DFT results

Task: estimate the SevenNet-0 (machine-learned potential) result for substitutional nitrogen on the oxygen site (2-fold site) in Au$_{2}$O$_{3}$ (gold oxide) in Fdd2 (1 in every 18 substituted).
Answer: substitution energy E$_{sub}$ 3.27 eV